{"formula": "As₂TeS₂", "sg": "C2", "xc": "a photovoltaic cell's simulation (drift-diffusion, with HSE06's gap and AMSET on r2SCAN's bands)", "cell efficiency in sunlight [%]": 13.62, "fill factor in sunlight [%]": 79, "short-circuit current per watt in sunlight [mA/W]": 202, "open-circuit voltage in sunlight [V]": 0.86}
{"formula": "TlTaS₃", "sg": "Pnma", "xc": "a photovoltaic cell's simulation (drift-diffusion, with HSE06's gap and AMSET on r2SCAN's bands)", "cell efficiency in sunlight [%]": 1.47, "fill factor in sunlight [%]": 39, "short-circuit current per watt in sunlight [mA/W]": 373, "open-circuit voltage in sunlight [V]": 0.10}
{"formula": "Ge₃Se₂S", "sg": "P3m1", "case": "light: sun, lifetime: 1, gap: HSE06, bands: semilocal", "xc": "a photovoltaic cell's simulation (drift-diffusion, with HSE06's gap and AMSET on r2SCAN's bands)", "cell efficiency in sunlight [%]": 0.5, "open-circuit voltage in sunlight [V]": 0.04, "short-circuit current per watt in sunlight [mA/W]": 468, "fill factor in sunlight [%]": 30}
{"formula": "PbZrS₃", "sg": "Pnma", "xc": "a photovoltaic cell's simulation (drift-diffusion, with HSE06's gap and AMSET on r2SCAN's bands)", "cell efficiency in sunlight [%]": 9.44, "fill factor in sunlight [%]": 77, "short-circuit current per watt in sunlight [mA/W]": 137, "open-circuit voltage in sunlight [V]": 0.89}
{"formula": "GeTe₂", "sg": "I-42d", "case": "light: sun, lifetime: 1, gap: G0W0, bands: semilocal", "xc": "a photovoltaic cell's simulation (drift-diffusion, with G0W0's gap and AMSET on r2SCAN's bands)", "cell efficiency in sunlight [%]": 2.78, "open-circuit voltage in sunlight [V]": 0.21, "short-circuit current per watt in sunlight [mA/W]": 243, "fill factor in sunlight [%]": 53}
{"formula": "cubic AlP", "xc": "a photovoltaic cell's simulation (drift-diffusion, with HSE06's gap and AMSET on r2SCAN's bands)", "cell efficiency in sunlight [%]": 0}
{"formula": "GaAlSb₂", "sg": "R3m", "xc": "a photovoltaic cell's simulation (drift-diffusion, with HSE06's gap and AMSET on r2SCAN's bands)", "cell efficiency in sunlight [%]": 8.1, "fill factor in sunlight [%]": 61, "short-circuit current per watt in sunlight [mA/W]": 444, "open-circuit voltage in sunlight [V]": 0.30}
{"formula": "SrZrSe₃", "sg": "Pnma", "xc": "a photovoltaic cell's simulation (drift-diffusion, with HSE06's gap and AMSET on r2SCAN's bands)", "cell efficiency in sunlight [%]": 0.123, "fill factor in sunlight [%]": 27, "short-circuit current per watt in sunlight [mA/W]": 268, "open-circuit voltage in sunlight [V]": 0.02}